First-principles data

crystal; case; method; remark; initial-state Zn 1s binding-energy shift (relative to its element's mean in the defect-free film) [eV]; initial-state Zn 1s binding-energy shift (relative to the same atom without the defect) [eV]
amorphous Ga-Zn oxide (Ga:Zn = 1:2); "Zn atom (bonded to 4 O; 3.77 Å from the defect) at an O vacancy holding two H (charge 0; as two H on metals; the missing O was bonded to 4 Zn; nearest metals Zn at 1.6 Å, Zn at 1.8 Å, Zn at 2.3 Å, Zn at 2.6 Å and Zn at 3.4 Å)"; r²SCAN; "not checked against measurements; a learned potential made the glass; with the core hole its sign may differ"; 0.22; -0.04